Simulation summary

Compound; Symmetry; Theory; net magnetic moment μ [Bohr magnetons per atom]
Co₂FeSc; Fm3̄m, no. 225; DFT-r2SCAN; 1.3
HfZr₇Mo₄O₄₈P₈; P1, no. 1; DFT-HSE06; 0.0